Within MACE-MPA-0 (machine-learned potential), MnAl2Pd9 (P-3m1, trigonal) (remark: doubtful: the cell and its end members may not have kept one structure) is found to have an energy of mixing ΔE_mix (reference states: MnPd3 and AlPd3, both in space group Pm-3m) of -9.239 meV atom⁻¹.